binary-encounter-Bethe (BEB) theory on Hartree-Fock orbitals with an ωB97M-V threshold gives gaseous TiI2 (name: titanium diiodide) (remark: not checked against measurements; Hartree-Fock's electronic state may differ from DFT's) an electron-impact TICS at 70 eV of 15.3 Å², an electron-impact TICS at 100 eV of 13.9 Å², an electron-impact TICS at 200 eV of 10.1 Å², an electron-impact TICS at 500 eV of 5.59 Å² and an electron-impact TICS at 1000 eV of 3.31 Å².

ωB97M-V//ωB97X-D3(BJ) predicts that CoS⁻ formation by gas-phase elimination of atomic S from CoS2⁻ (remark: not checked against measurements; a ground state's spin is unsure) has a D(0 K) of 4.27 eV.

r²SCAN+rVV10 predicts that the reaction HfCl2* + F* + SiCl4(g) → HfCl3* + SiFCl3(g) at a top Hf atom (originally bonded to 6 F) on HfF4(100) (simulation cell with a 1.52 nm² cross-section parallel to the surface) (remark: not checked against measurements; a state may be metastable) has a ΔE of ligand uptake of 0.06 eV.

HSE06 (relaxed in HSE06) predicts that amorphous gallium zinc oxide (Ga:Zn = 2:1 in atomic ratio) with interstitial hydrogen (electron chemical potential at the CBM, ½H2 as the reservoir) (remark: a learned potential made the glass; the activation energy is too high, to judge by measurements) has an inter-sample standard deviation of the lowest formation energy plus the long-range migration barrier, charge state +1 of 0.17 eV.

PBE0-D3(BJ)//ωB97X-D3(BJ) gives the electron-attachment-induced fragmentation of vapor-phase SiHFBr2 into SiFBr2⁻ and neutral H (remark: not checked against measurements) an Eth (thermochemical, 0 K) of 0.82 eV.

r2SCAN gives the Σ51 (772)[1-10] symmetric tilt grain boundary in bcc W a largest interstitial void radius, measured to the nearest nucleus of 2.16 Å.

RPBE gives O at the asymmetric grain boundary (Σ75, 52.2°, (3 -4 0)/(2 -11 10)) in face-centered cubic Cu (putative ground state, 4.17 solutes/nm²) (remark: not checked against measurements; the solute changed the boundary's structure) a per-solute average segregation energy vs. the ground-state site in bulk Cu, negative if bound of -1.13 eV.

r2SCAN gives gold at the gallium position in monoclinic Ga2O3 (net charge 0, at the Ga lattice position having 6 O atoms 1.94 to 2.07 Å away) (remark: such values missed their lab check) an initial-state O 1s core-level binding-energy shift relative to the perfect crystal (single atom 2.0 Å from the defect center, lower value of the 2 inequivalent sites at that distance) of 0.71 eV, an oxygen 1s initial-state chemical shift in binding energy, referenced to the perfect lattice and averaged over the 2 atoms in the higher-valued of 2 distinct sets lying 2.0 Å from the centre of the defect of 0.84 eV, an initial-state O 1s core-level shift ΔEB with respect to the perfect crystal for the atom at 2.1 Å from the defect centre of 0.84 eV, an initial-state O 1s core-level binding-energy shift relative to the perfect crystal (single atom 2.5 Å from the defect center, lower value of the 2 inequivalent sites at that distance) of -0.96 eV, an O 1s BE(defective) − BE(pristine), initial state only, single atom, higher-valued of 2 kinds of site at 2.5 Å from the defect centre of -0.67 eV and an initial-state O 1s core-level shift ΔEB with respect to the perfect crystal for the atom at 3.4 Å from the defect centre of 0.20 eV.

r2SCAN gives an O atom (bonded to 3 Ga; 3.50 Å from the defect) at an O vacancy (charge +2; the missing O was bonded to 2 Ga and 1 Zn; nearest metals Zn at 2.2 Å, Ga at 2.3 Å, Ga at 2.6 Å, Zn at 3.3 Å and Zn at 3.5 Å) in amorphous In-Ga-Zn oxide (In:Ga:Zn = 1:2:1) (remark: such values missed their lab check; a learned potential made the glass) a nuclear quadrupole coupling constant C_Q of ¹⁷O of 6.05 MHz and an EFG tensor asymmetry of 0.13.

HISS gives gallium at the aluminum position in alpha-Al2O3 (R-3c, rhombohedral) (N↑ − N↓ equivalent to 0 μB at q = 0 and 1 μB at q = -1) (remark: one charge is never the lowest (negative U); such values missed their lab check) a relaxation energy in charge state 0, from the equilibrium geometry of charge state -1 of 2.23 eV, a Huang–Rhys S of the final charge state 0 after a vertical transition at the geometry of charge state -1 of 38, a ħω_eff, charge state q = 0, along the 0/-1 configuration coordinate of 53 meV, a ħω_eff, charge state q = -1, along the 0/-1 configuration coordinate of 48 meV and an emission bandwidth at 0 K for hole capture by a center of charge -1 of 0.84 eV.

scalar-relativistic r²SCAN predicts that an isolated pair of neutral F and Ni atoms (lowest electronic state found, head-on collision, by centre-of-mass energy) (remark: not checked against measurements) has a closest-approach distance at 1 eV of 1.288 Å, a closest-approach distance at 3 eV of 1.243 Å, a closest-approach distance at 10 eV of 1.140 Å, a closest-approach distance at 30 eV of 0.988 Å, a closest-approach distance at 100 eV of 0.771 Å and a closest-approach distance at 300 eV of 0.572 Å.

PBEsol gives cubic rocksalt (B1) AlN with calcium and germanium substituting 12.5% and 12.5% of the cations, respectively (stress-free, Al36Ca6Ge6N48 SQS supercell, one configuration) (remark: the same calculation in r2SCAN+rVV10 missed its lab check) a ΔE vs. wurtzite (B4) of 304.9 meV per formula unit.

rev-vdW-DF2 predicts that an ordered monolayer of the aminosilane C10H12F5NSi (O-H* + R-SiMe2(NMe2) → O-SiMe2R* + HNMe2, R = pentafluorophenyl) on SiO2(101) (α-cristobalite, 4.9 single Si-OH/nm²) (areal density 2.45 nm⁻², 2-molecule supercell) has a mean number of surface anchoring bonds of 1 per molecule and an average Si–O bond length (molecule–surface) of 1.67 Å.

r2SCAN predicts that an In atom (bonded to 6 O; 2.59 Å from the defect) at an O vacancy holding two H (charge +2; as one H on metal and a hydroxyl; the missing O was bonded to 2 Ga and 2 Zn; nearest metals Ga at 1.8 Å, Ga at 1.9 Å, Zn at 2.6 Å, Zn at 3.4 Å and Zn at 3.6 Å) in low-density amorphous structure of InGaZnO4 at 5.24 grams per cubic centimetre (remark: such values missed their lab check, which had only other elements; a learned potential made the glass; includes a lasting rearrangement of the glass; the sign means little, as η is near 1) has a nuclear quadrupole interaction constant C_Q(¹¹⁵In) of 137 MHz and an EFG tensor asymmetry of 0.96.

ωB97M-V//r²SCAN+rVV10 predicts that SiF2 adsorbed on the fluorinated m-HfO2(-111) surface with a surface F density of 18.3 nm⁻² (not dissociated, surface concentration 0.76E14 cm-2) (remark: not checked against measurements; the surface is metastable, as it has a lower form; a bond of the surface opens) has an electronic adsorption energy ΔE_ads, exothermic negative of -0.96 eV.

r²SCAN-D4//ωB97X-D3(BJ) predicts that the gas-phase ion-pair process e⁻ + SiH2(CF3) → SiH2⁺ + CF3⁻ + e⁻ (remark: not checked against measurements) has an Eth (thermochemical, 0 K) of 10.13 eV.